Simulation summary

[r²SCAN] Hf₄AuC₂N in R3̄m: average volume per atom = 14.2 A^3/atom
[r²SCAN+D4] bismuth scandium iodide BiSc₂I₂ in R3̄m: average volume per atom = 31.5 A^3/atom
[r²SCAN] lanthanum tin vanadium oxide La₁₇Sn₆VO₃₆ in P1: average volume per atom = 17.3 A^3/atom
[r²SCAN+rVV10] Mg₅Te₄S in I4̄: average volume per atom = 30.9 A^3/atom
[HSE06] palladium silver sulfide Pd₆Ag₂S in Fm3̄m: average volume per atom = 16.0 A^3/atom
[PBEsol] Zr₆As₂O in C2/m: average volume per atom = 18.0 A^3/atom
[r²SCAN] Sc2SbTe in P63/mmc: average volume per atom = 25.6 A^3/atom
[r²SCAN] Th-Cu-In compound ThCu₅In in Pnma: average volume per atom = 15.7 A^3/atom
[rev-vdW-DF2] Pt₁₁PS₂₄ in R3̄: average volume per atom = 18.3 A^3/atom
[r²SCAN] Ac2SnTe in I41/amd: average volume per atom = 39.5 A^3/atom
[r²SCAN] Ba₃Si₆O₉N₄ in P3: average volume per atom = 14.1 A^3/atom
[r²SCAN] ZrAgIn in P-6m2: average volume per atom = 20.6 A^3/atom
[r²SCAN+rVV10] Ag₂CdSiSe₃S in Pc: average volume per atom = 24.4 A^3/atom
[r²SCAN+rVV10] HgCdTeSe in I2₁2₁2₁: average volume per atom = 31.6 A^3/atom
[r²SCAN] Sc3InO6 in Ia-3: average volume per atom = 12.2 A^3/atom
[r²SCAN] calcium aluminum titanium oxide Ca₂AlTiO₅ in Ima2: average volume per atom = 12.2 A^3/atom